Calculated properties

Within r²SCAN-D4//ωB97X-D3(BJ), the gas-phase protolysis Pt(CH3)CpCl2 + HCl → PtCpCl3 + CH4 (remark: the same calculation in ωB97M-V missed its lab check on activation energies) is found to have a 298 K activation enthalpy for the singlet channel measured from the separated-reactant asymptote of 140.5 kJ mol⁻¹.
Within a mean-field microkinetic model on r²SCAN+rVV10//rev-vdW-DF2 (worse than guessing on published processes), thermal ALD of Ru on Ru(0001) from Ru(hfac)2(CO)2, then CH3CH2I, then H2 (doses: 10 Pa for 2 s then 100 Pa for 10 s then 100 Pa for 10 s, with 5 s purges, hfac: hexafluoroacetylacetonate) (remark: this model missed its lab check; the model has no sink for the precursor's carbon, so any that stays limits growth; no sign that the precursor is stable) is found to have an atomic layer deposition window, upper temperature (scanned 50–400 °C) of 400 °C.
Within r2SCAN, the W-O pair (W on Mo's site and interstitial O) in Mo [Im-3m, #229] (cell with 108 lattice sites, defect–defect distance 4.85 Å, 1 bridging host atom, O 6-fold coordinated to Mo) is found to have a minimum O-Mo distance of 1.94 angstrom.
the gas-phase dissociative ionization e⁻ + SbMe2Ph → SbMePh⁺ + CH3 + 2 e⁻ was studied in ωB97M-V//ωB97X-D3(BJ) (remark: not checked against measurements), where its reaction threshold energy from thermochemistry at 0 K equals 9.54 eV.
The recoil ejection of W from the surface of initially clean W(110) with 4.7 O atoms added per nm² (W kicked along the outward surface normal with 12.58 eV, bonded by 10 W-W and 2 W-O bonds, 1.15 Å beneath the topmost atom, 0.85 nm² supercell, T = 0 K, single trajectory) was studied in r²SCAN molecular dynamics, where its backward pull on the W atom 15.43 fs into the trajectory equals 4.97 eV/Å, its backward pull on the W atom 32.27 fs into the trajectory equals 2.67 eV/Å, its backward pull on the W atom 47.24 fs into the trajectory equals 3.01 eV/Å, its backward pull on the W atom 68.24 fs into the trajectory equals 3.43 eV/Å, its backward pull on the W atom 89.24 fs into the trajectory equals 3.23 eV/Å and its backward pull on the W atom 116.24 fs into the trajectory equals 3.43 eV/Å.
Ga at the Cu(111)/bcc Ta(110) coincidence interface (0.78 nm² of interface per solute atom, supercell with 14:10 surface cells, rotation angle 10.2°, in-plane strains in Ta of 3.1% and -2.7%) was studied in r2SCAN (remark: not checked against measurements; an idealized interface, with no sites tried inside the Ta), where its ΔE_seg for the most stable segregation site, bulk Cu substitutional reference (negative = attractive) equals -0.19 eV.
Within HSE06, the Al–Sn complex (Al_Si–Sn_Si) in α-quartz SiO2 (charge +1, spin 1, about C1 symmetry, nucleus: O with 1 Si at 1.68 Å and 1 Al at 1.79 Å, 2.76 Å from the atom with the most spin) (remark: HSE06, which gave the structure, may spread the hole too far) is found to have a site-projected net spin of p character (PAW sphere) of 0.590 electrons.
Within r²SCAN on HSE06 geometries, Se on O's site in β-Ga2O3 [C2/m] (charge +3, spin 1/2, on the O site with 3 Ga at a mean 1.91 Å, about C1 symmetry, nucleus: Ga with 4 O at 1.81 to 1.89 Å, 3.1 Å from the atom with the most spin) (remark: this charge is never the stable one; the sign means little, as η is near 1) is found to have a ⁶⁹Ga quadrupole coupling constant of 14.1 MHz.